First-principles data

DFT-PBEsol run on D0a TaNi3 finished: electronic DOS in a window of about ±0.2 eV centered on the Fermi energy = 0.640 states/eV per atom
vdW-DF2 run on Li2CuS2 in P-4m2, P-4m2 order with 100% unlike pairs finished: calculated band gap = 0.00 eV
SevenNet-l3i5 (machine-learned potential) run on rhombohedral In3GaN2As2 in R3m, #160 finished: E_f = 0.07 eV atom⁻¹
DFT-PBEsol run on tetragonal ThAl4C4 in I4/m, #87 finished: E_f = -0.23 eV atom⁻¹